Simulation summary

| Formula | Case | Theory | Remark | log10 of the pseudo-first-order Eyring rate constant per bond in s⁻¹ at 80 °C and 1 mol/L etchant |
|---|---|---|---|---|
| Si-Cl bond cleavage in Si(SiH3)3-Cl (cluster model of halogen-etched Si) by aqueous OH⁻ | associative pathway, 4 additional explicit waters, etchant concentration 1 mol/L | r2SCAN-D4/SMD//B3LYP-D4 | this method missed its lab check; the change with temperature is unreliable; rough, as its top isn't a saddle | 6.9 |